First-principles data

optB88-vdW//rev-vdW-DF2 predicts that the BHCl$_{2}$/Rh(111) adsorption system (remark: the same calculation in rev-vdW-DF2 missed its lab check on binding energies) has a G$_{ads}$ (harmonic), 10 Pa, 200 °C of -0.39 eV, a G$_{ads}$ (harmonic), 10 Pa, 300 °C of -0.14 eV and a G$_{ads}$ (harmonic), 10 Pa, 400 °C of 0.12 eV.
r²SCAN+rVV10//rev-vdW-DF2 gives an atom of iodine bound to the Si termination of TiSi(210) (axes chosen so that b < c < a) (remark: the same calculation in rev-vdW-DF2 missed its lab check on binding energies) a G$_{ads}$ (harmonic), 10 Pa, 200 °C of -1.72 eV, a G$_{ads}$ (harmonic), 10 Pa, 300 °C of -1.51 eV and a G$_{ads}$ (harmonic), 10 Pa, 400 °C of -1.31 eV.
rev-vdW-DF2 predicts that AlH(CH$_{3}$)$_{2}$(ads) on RuAl(100) with Al termination (remark: this method missed its lab check on binding energies) has a G$_{ads}$ (harmonic), 10 Pa, 200 °C of -0.55 eV, a G$_{ads}$ (harmonic), 10 Pa, 300 °C of -0.26 eV and a G$_{ads}$ (harmonic), 10 Pa, 400 °C of 0.03 eV.
rev-vdW-DF2 predicts that Al(N(CH$_{3}$)$_{2}$)(CH$_{3}$)$_{2}$ adsorbate on Al$_{3}$Ta(110) with Al termination (remark: this method missed its lab check on binding energies; some starts fell apart, so it may be short-lived) has a G$_{ads}$ (harmonic), 10 Pa, 200 °C of -0.40 eV, a G$_{ads}$ (harmonic), 10 Pa, 300 °C of -0.08 eV and a G$_{ads}$ (harmonic), 10 Pa, 400 °C of 0.23 eV.
optB88-vdW//rev-vdW-DF2 predicts that SiI$_{3}$N(CH$_{3}$)$_{2}$(ads) on TaSi$_{2}$(10-12) with Si termination (remark: the same calculation in rev-vdW-DF2 missed its lab check on binding energies) has a G$_{ads}$ (harmonic), 10 Pa, 200 °C of 0.49 eV, a G$_{ads}$ (harmonic), 10 Pa, 300 °C of 0.79 eV and a G$_{ads}$ (harmonic), 10 Pa, 400 °C of 1.09 eV.
RPBE//rev-vdW-DF2 predicts that the CF$_{3}$CHO/Ir(211) adsorption system (remark: the same calculation in rev-vdW-DF2 missed its lab check on binding energies) has a G$_{ads}$ (harmonic), 10 Pa, 200 °C of 0.36 eV, a G$_{ads}$ (harmonic), 10 Pa, 300 °C of 0.64 eV and a G$_{ads}$ (harmonic), 10 Pa, 400 °C of 0.92 eV.
RPBE//rev-vdW-DF2 predicts that the O$_{2}$/Ru(10-11) adsorption system (remark: the same calculation in rev-vdW-DF2 missed its lab check on binding energies; some starts fell apart, so it may be short-lived) has a G$_{ads}$ (harmonic), 10 Pa, 200 °C of -0.59 eV, a G$_{ads}$ (harmonic), 10 Pa, 300 °C of -0.35 eV and a G$_{ads}$ (harmonic), 10 Pa, 400 °C of -0.11 eV.
RPBE//rev-vdW-DF2 gives adsorbed NHNH on Hf/N-terminated HfN(100) (remark: the same calculation in rev-vdW-DF2 missed its lab check on binding energies; the program warned about an electronic state) a G$_{ads}$ (harmonic), 10 Pa, 200 °C of -1.16 eV, a G$_{ads}$ (harmonic), 10 Pa, 300 °C of -0.91 eV and a G$_{ads}$ (harmonic), 10 Pa, 400 °C of -0.66 eV.
optB88-vdW//rev-vdW-DF2 gives C$_{6}$H$_{6}$ adsorbed on Si-terminated TiSi$_{2}$(111) (Strukturbericht C54) (remark: the same calculation in rev-vdW-DF2 missed its lab check on binding energies) a G$_{ads}$ (harmonic), 10 Pa, 200 °C of 0.53 eV, a G$_{ads}$ (harmonic), 10 Pa, 300 °C of 0.75 eV and a G$_{ads}$ (harmonic), 10 Pa, 400 °C of 0.96 eV.
optB88-vdW//rev-vdW-DF2 gives the HCN/Cu(111) adsorption system (remark: the same calculation in rev-vdW-DF2 missed its lab check on binding energies) a G$_{ads}$ (harmonic), 10 Pa, 200 °C of 0.69 eV, a G$_{ads}$ (harmonic), 10 Pa, 300 °C of 0.89 eV and a G$_{ads}$ (harmonic), 10 Pa, 400 °C of 1.10 eV.
optB88-vdW//rev-vdW-DF2 predicts that EtCpH adsorbed on Al/Co-terminated CoAl(110) (EtCpH: 1-ethylcyclopentadiene) (remark: the same calculation in rev-vdW-DF2 missed its lab check on binding energies) has a G$_{ads}$ (harmonic), 10 Pa, 200 °C of -0.37 eV, a G$_{ads}$ (harmonic), 10 Pa, 300 °C of -0.06 eV and a G$_{ads}$ (harmonic), 10 Pa, 400 °C of 0.24 eV.
r²SCAN+rVV10//rev-vdW-DF2 predicts that the Al(CH$_{3}$)F$_{2}$/Mo(110) adsorption system (remark: the same calculation in rev-vdW-DF2 missed its lab check on binding energies; some starts fell apart, so it may be short-lived) has a G$_{ads}$ (harmonic), 10 Pa, 200 °C of -0.86 eV, a G$_{ads}$ (harmonic), 10 Pa, 300 °C of -0.60 eV and a G$_{ads}$ (harmonic), 10 Pa, 400 °C of -0.35 eV.
optB88-vdW//rev-vdW-DF2 gives adsorbed SiF$_{3}$CH$_{3}$ on Ni/Si-terminated NiSi(111) (remark: the same calculation in rev-vdW-DF2 missed its lab check on binding energies) a G$_{ads}$ (harmonic), 10 Pa, 200 °C of 0.73 eV, a G$_{ads}$ (harmonic), 10 Pa, 300 °C of 0.95 eV and a G$_{ads}$ (harmonic), 10 Pa, 400 °C of 1.17 eV.
r²SCAN+rVV10//rev-vdW-DF2 predicts that MoOBr$_{2}$ surface species on an MoSi$_{2}$(112) slab (tetragonal, Si-terminated) (remark: the same calculation in rev-vdW-DF2 missed its lab check on binding energies; some starts fell apart, so it may be short-lived) has a G$_{ads}$ (harmonic), 10 Pa, 200 °C of -2.99 eV, a G$_{ads}$ (harmonic), 10 Pa, 300 °C of -2.69 eV and a G$_{ads}$ (harmonic), 10 Pa, 400 °C of -2.39 eV.
r²SCAN+rVV10//rev-vdW-DF2 predicts that atomic Br adsorbed on Al/Sc-terminated Al3Sc(111) (remark: the same calculation in rev-vdW-DF2 missed its lab check on binding energies) has a G$_{ads}$ (harmonic), 10 Pa, 200 °C of -2.65 eV, a G$_{ads}$ (harmonic), 10 Pa, 300 °C of -2.45 eV and a G$_{ads}$ (harmonic), 10 Pa, 400 °C of -2.25 eV.
rev-vdW-DF2 predicts that adsorbed Al(CH$_{3}$)$_{2}$F on Al/Ni-terminated NiAl(110) (remark: this method missed its lab check on binding energies) has a G$_{ads}$ (harmonic), 10 Pa, 200 °C of 0.05 eV, a G$_{ads}$ (harmonic), 10 Pa, 300 °C of 0.32 eV and a G$_{ads}$ (harmonic), 10 Pa, 400 °C of 0.59 eV.
r²SCAN+rVV10//rev-vdW-DF2 gives adsorbed cyclo-CH$_{2}$CH$_{2}$CH$_{2}$CH$_{2}$CH$_{2}$CH$_{2}$ on the (111) surface of nickel (remark: the same calculation in rev-vdW-DF2 missed its lab check on binding energies) a G$_{ads}$ (harmonic), 10 Pa, 200 °C of 0.35 eV, a G$_{ads}$ (harmonic), 10 Pa, 300 °C of 0.57 eV and a G$_{ads}$ (harmonic), 10 Pa, 400 °C of 0.80 eV.
r²SCAN+rVV10//rev-vdW-DF2 predicts that adsorbed AlH$_{2}$Cl on Al/Rh-terminated RhAl(110) (remark: the same calculation in rev-vdW-DF2 missed its lab check on binding energies) has a G$_{ads}$ (harmonic), 10 Pa, 200 °C of -2.45 eV, a G$_{ads}$ (harmonic), 10 Pa, 300 °C of -2.22 eV and a G$_{ads}$ (harmonic), 10 Pa, 400 °C of -1.98 eV.
rev-vdW-DF2 predicts that CH2NH adsorbed on Al-terminated θ-CuAl2(001) (remark: this method missed its lab check on binding energies) has a G$_{ads}$ (harmonic), 10 Pa, 200 °C of -1.17 eV, a G$_{ads}$ (harmonic), 10 Pa, 300 °C of -0.90 eV and a G$_{ads}$ (harmonic), 10 Pa, 400 °C of -0.63 eV.
optB88-vdW//rev-vdW-DF2 gives WOF surface species on an WSi$_{2}$(112) slab (tetragonal, Si-terminated) (remark: the same calculation in rev-vdW-DF2 missed its lab check on binding energies) a G$_{ads}$ (harmonic), 10 Pa, 200 °C of -4.30 eV, a G$_{ads}$ (harmonic), 10 Pa, 300 °C of -4.01 eV and a G$_{ads}$ (harmonic), 10 Pa, 400 °C of -3.72 eV.
r²SCAN+rVV10//rev-vdW-DF2 predicts that adsorbed HF on Al/Ir-terminated IrAl(110) (remark: the same calculation in rev-vdW-DF2 missed its lab check on binding energies) has a G$_{ads}$ (harmonic), 10 Pa, 200 °C of 0.68 eV, a G$_{ads}$ (harmonic), 10 Pa, 300 °C of 0.88 eV and a G$_{ads}$ (harmonic), 10 Pa, 400 °C of 1.08 eV.
r²SCAN+rVV10//rev-vdW-DF2 gives HBr adsorbed on Mo/N-terminated β-Mo2N(001) (remark: the same calculation in rev-vdW-DF2 missed its lab check on binding energies; some starts fell apart, so it may be short-lived) a G$_{ads}$ (harmonic), 10 Pa, 200 °C of 0.43 eV, a G$_{ads}$ (harmonic), 10 Pa, 300 °C of 0.64 eV and a G$_{ads}$ (harmonic), 10 Pa, 400 °C of 0.84 eV.
optB88-vdW//rev-vdW-DF2 gives C2H2 adsorbed on Si-terminated HfSi(210) (axes b < c < a) (remark: the same calculation in rev-vdW-DF2 missed its lab check on binding energies) a G$_{ads}$ (harmonic), 10 Pa, 200 °C of -1.02 eV, a G$_{ads}$ (harmonic), 10 Pa, 300 °C of -0.76 eV and a G$_{ads}$ (harmonic), 10 Pa, 400 °C of -0.50 eV.
optB88-vdW//rev-vdW-DF2 gives PH3 adsorbed on Si-terminated NiSi2(111) (remark: the same calculation in rev-vdW-DF2 missed its lab check on binding energies) a G$_{ads}$ (harmonic), 10 Pa, 200 °C of 0.75 eV, a G$_{ads}$ (harmonic), 10 Pa, 300 °C of 0.96 eV and a G$_{ads}$ (harmonic), 10 Pa, 400 °C of 1.18 eV.